DFT results

Q: What does scalar-relativistic r²SCAN give for an isolated neutral Ti–As atom pair (different orbitals for different spins, lowest state found)?
A: The difference between the numbers of majority- and minority-spin electrons at 1.2 Å is 3, the difference between the numbers of majority- and minority-spin electrons at 1.3 Å is 3, the difference between the numbers of majority- and minority-spin electrons at 1.4 Å is 3, the difference between the numbers of majority- and minority-spin electrons at 1.5 Å is 3, the difference between the numbers of majority- and minority-spin electrons at 1.6 Å is 3 and the difference between the numbers of majority- and minority-spin electrons at 1.8 Å is 1.

Task: estimate the harmonic transition-state theory on RPBE//rev-vdW-DF2 result for N2_ad → 2 N_ad on Rh(111) with a preadsorbed F layer of 11.9 atoms nm⁻² (1.01 nm² of surface per periodic cell) (remark: the layer rearranges into a higher form than its reference, and a lower one may exist).
Answer: 300 °C reverse rate constant per site at unit coverages, log10(k/s⁻¹) -18.2 and log10 of the reactive sticking probability at 300 °C, assuming no blocking by the layer -50.9

Q: What does DFT-LDA give for layered hexagonal AlN doped with 16.7 cat% Y, held flat (epitaxially strained to the (0001) plane of the wurtzite phase at +2% biaxial strain, single Al40Y8N48 SQS) (remark: not checked against measurements)?
A: The energy difference from the wurtzite film, E − E_film(wurtzite) is 238.9 meV per formula unit.

Q: What does GGA-PBEsol give for substitutional Si on the Ni site at the Σ7(321)[-111] symmetric tilt grain boundary in CsCl-type NiAl (solute coverage 1.09 atoms/nm²) (remark: not checked against measurements)?
A: The E_seg (best site, relative to the matching site in bulk NiAl, negative if bound) is -1.28 eV.

Task: estimate the rev-vdW-DF2//r²SCAN+rVV10 result for the reaction Ru(chd)(CO)3 → Ru(chd)(CO)2* + CO (Ru(chd)(CO)3 = tricarbonyl(1,3-cyclohexadiene)ruthenium) at a full inhibitor layer of (dimethylamino)trimethylsilane (bound by SiMe3(NMe2) + H* → SiC3H9* + C2H7N; 2.8 per nm²) on a-SiO2 with a surface OH coverage of 4.1 per nm² (cell footprint 1.45 nm²) (remark: not checked against measurements; from a constrained structure, not a true saddle; one patch of a glass that a learned potential made; the slab has a lower form).
Answer: ΔE_TS (vs. separated reactants) 1.80 eV, activation barrier relative to the adsorbed state 2.24 eV and change in transition-state energy on inhibition, inhibited minus uninhibited, most favourable site on each surface 0.81 eV

Task: estimate the ωB97M-V//ωB97X-D3(BJ) result for the gas-phase dissociative electron attachment e⁻ + GaMe(OH)2 → Ga(OH)2 + CH3⁻ (remark: not checked against measurements).
Answer: thermochemical threshold at 0 K 3.19 eV

Task: estimate the r²SCAN+rVV10 result for the reaction Si-OH + HF → Si-F + H2O of one molecule with one Si-OH bond in amorphous SiO2 with one OH group per six Si atoms (Si36O75H6 model) (at one typical 1.61 Å bond of the attacked SiO4 unit, leaving O attached to 1 H and 1 Si, its other bond at 127° to this one) (remark: the glass is a bond-switching model; the highest of 2 saddles).
Answer: zero-point correction to E_TS, with the free gas and the empty glass as reference 0.03 eV

Q: What does PBE0-D3(BJ)//ωB97X-D3(BJ) give for the gas-phase dissociative ionization e⁻ + InMe2(NiPr2) → InMe2 + NiPr2⁺ (rearranged) + 2 e⁻ (remark: not checked against measurements)?
A: The thermochemical threshold at 0 K is 7.67 eV.

Q: What does optB88-vdW//rev-vdW-DF2 give for CoCl adsorbed on Co/Si-terminated CoSi(100) (remark: the same calculation in rev-vdW-DF2 missed its lab check)?
A: The formation energy w.r.t. Co(s) + HCl(g) + H2(g) is -0.91 eV.

Task: estimate the unimolecular rate theory on r²SCAN-D4//PBE0-D3(BJ) result for gaseous cyclo[C(CH2CH3)(SiI3)CHCHCHCH] (10 Pa in 100 Pa of N2) (remark: the same calculation in ωB97M-V missed its lab check on main-group rates; faster routes may be missing).
Answer: log₁₀ k_uni,tot (s⁻¹), upper bound for one-step decomposition at T = 100 °C -11.2, log₁₀ k_uni,tot (s⁻¹), upper bound for one-step decomposition at T = 200 °C -4.4, log₁₀ k_uni,tot (s⁻¹), upper bound for one-step decomposition at T = 300 °C 0.0, log₁₀ k_uni,tot (s⁻¹), upper bound for one-step decomposition at T = 400 °C 3.0 and temperature giving an upper bound of 0.01 s⁻¹ on the total first-order rate constant for one-step unimolecular decomposition 250 °C

Task: estimate the ωB97M-V/SMD//B3LYP-D4 with no outer waters result for aqueous [CoF(OH)(H2O)4]⁺ (octahedral, singlet).
Answer: Co–F Wiberg bond index 0.43, Wiberg bond order of the Co–hydroxide bond 0.60, WBI_min(Co–OH2) 0.23 and max. WBI(Co–OH2) 0.33

Q: What does scalar-relativistic MP2 give for an isolated pair of neutral Na and Al atoms (lowest electronic state found, relative to the separate atoms) (remark: not checked against measurements)?
A: The interaction energy ΔE_int at 0.8 Å is 93.74 eV, the interaction energy ΔE_int at 0.9 Å is 57.43 eV, the interaction energy ΔE_int at 1 Å is 36.66 eV, the interaction energy ΔE_int at 1.1 Å is 24.47 eV, the interaction energy ΔE_int at 1.2 Å is 17.07 eV and the interaction energy ΔE_int at 1.3 Å is 12.38 eV.

Q: What does r²SCAN+rVV10 give for H2 on clean Co(0001) (adsorbed without dissociation, 1.19/nm²) (remark: partly dissociated, with a bond stretched by over 18%; at best metastable, as a reacted form is lower in r2SCAN+rVV10)?
A: The closest bonding distance of adsorbate H to surface Co is 1.61 angstrom and the largest-magnitude change in H-H bond length on adsorption (signed) is 0.136 angstrom.

Task: estimate the r²SCAN+rVV10 result for a short-circuited Pt(001)/BaTiO3(001)/Pt(001) capacitor with a tetragonal P4mm film (9 cation planes thick, ending in BaO, fcc Pt strained to fit the film, abrupt single-domain model, planes counted from the interface that the polarization points away from) (remark: not checked against measurements).
Answer: mean cation Bader charge q_Bader in cation plane 7 1.57 e, mean cation Bader charge q_Bader in cation plane 8 2.26 e and mean cation Bader charge q_Bader in cation plane 9 1.54 e

Task: estimate the PBEsol on rescaled r²SCAN geometries (VASP) result for Tl substituting for Ga at an intrinsic stacking fault (ISF) on (111) in gallium(III) arsenide (GaAs) (#216) (q = 0, with respect to the same defect in the bulk) (remark: not checked against measurements).
Answer: relative energy of the site with local hexagonal stacking 0.4 Å from the fault midplane on the cation-face side -0.029 eV and site energy at 2.9 Å from the fault center toward the anion face (hexagonal stacking) -0.024 eV

Q: What does LAK ΔSCF on r²SCAN geometries give for an O atom (neighbours Ga at 1.85 Å (which has 3 O), Ga at 1.88 Å (4 O), Zn at 1.92 Å (3 O); 2.8 Å from the defect) at an O vacancy (charge 0; the missing O was bonded to 2 Ga and 2 Zn; nearest metals Zn at 1.7 Å, Ga at 1.8 Å, Ga at 1.8 Å, Zn at 2.6 Å and Zn at 3.1 Å) in a-GaZnO (Ga:Zn = 1:1) (remark: not checked against measurements; a learned potential made the glass)?
A: The O 1s XPS binding energy shift vs. the mean over O atoms in the defect-free film is 0.72 eV.

Task: estimate the r²SCAN result for an extra Zr atom in amorphous Ta2N (relaxed from the largest voids, mean over sites) (remark: not checked against measurements; a learned potential made the glass; the glass settled further at some sites).
Answer: incorporation energy with respect to bulk Zr -0.66 eV

Q: What does RPBE//r²SCAN+rVV10 give for the etch step CHF3(g) → CHF2 (on 1 O) + F (on 1 Ga) (CHF3 breaking its C-F bond) on bare amorphous InGaZnO4 (1.16 nm² cell) (remark: not checked against measurements; one patch of a glass that a learned potential made)?
A: The E_ads before reaction (negative = bound) is -0.03 eV and the reaction energy with the separated reactants as the zero of energy is -1.07 eV.

Q: What does harmonic transition-state theory on r²SCAN+rVV10//rev-vdW-DF2 give for the dissociation of Ir(acac)(CO)2* into Ir(CO)2* and acac* on the Ir(211) surface (acac: acetylacetonate) (remark: the same calculation in rev-vdW-DF2 missed its lab check on barriers; the barrier may be too low, as DFT didn't follow the whole path)?
A: The log10 k_fwd (s⁻¹) at 200 °C is 11.9, the log10 k_fwd (s⁻¹) at 300 °C is 12.1, the log10 k_fwd (s⁻¹) at 400 °C is 12.2, the 300 °C reverse rate constant per site at unit coverages, log10(k/s⁻¹) is 6.2 and the log₁₀ of the surface reaction probability per collision from the gas phase at 300 °C is 0.0.

Q: What does HSE06 on r²SCAN geometries give for an In atom (bonded to 6 O; to 5 O without the defect; 3.55 Å from the defect) at an O vacancy holding one H (charge +1; as H on metal; the missing O was bonded to 4 In; nearest metals In at 2.1 Å, In at 2.1 Å, In at 2.4 Å, In at 2.5 Å and In at 3.6 Å) in amorphous In-Zn oxide (In:Zn = 1:1) (remark: such values missed their lab check, which had only other elements; a learned potential made the glass)?
A: The C_Q(¹¹⁵In) is 179 MHz.

Q: What does HSE06-D3(BJ)//r²SCAN+rVV10 give for the reaction SiMe2(NMe2)2 → SiMe2(NMe2)* + NMe2* (SiMe2(NMe2)2 = bis(dimethylamino)dimethylsilane) on a-Ta2O5 with a surface OH coverage of 4.7 per nm² (cell footprint 1.27 nm²) (remark: not checked against measurements; one patch of a glass that a learned potential made; the slab has a lower form)?
A: The reaction energy from the separated reactants to the adsorbed products is -1.62 eV.

Q: What does PBEsol on r²SCAN+rVV10 geometries give for a slab model of the orthorhombic Pca21 ZrO2 (010) surface (free-standing, 6 cation layers) (polar axis [001], H2O-covered surfaces (3 H2O/27 Å² each)) (remark: not checked against measurements; some molecules are loosely bound and turn easily; sensitive to the arrangement of H)?
A: The absolute electrostatic potential energy difference between the vacuum regions on either side of the slab is 0.01 eV.

Task: estimate the LC-ωPBE-D3(BJ)/SMD//B3LYP-D4 result for aqueous Si-O scission with H2F3⁻ as the etching species (Si(OH)3-OSiH3 cluster for SiO2) (3 extra explicit H2O, [etchant] = 1 M, associative pathway) (remark: this method missed its lab check).
Answer: free energy of adduct intermediate IM3 with respect to the isolated reactants at 25 °C 44.9 kJ/mol and ΔG_PC relative to isolated reactants (T = 25 °C) 17.0 kJ/mol

Q: What does r²SCAN+rVV10 give for the reaction Si-O + H2S → Si-SH + H-O of one molecule with one Si-O bond in organosilicate glass (SiCOH) with two methyl groups to three Si (modelled as Si27C18O45H54) (at one 1.62 Å bond picked as typical, with the attacked Si bonded to 3 O and 1 C, and the leaving O to 2 Si at an angle of 150° to the bond, at the transition state) (remark: the glass is a bond-switching model)?
A: The net Bader charge of the silicon atom under attack is 2.98 e, the Bader charge of the leaving oxygen is -1.48 e, the q_Bader(S of the molecule) is -0.59 e and the transferred-H Bader charge is 0.64 e.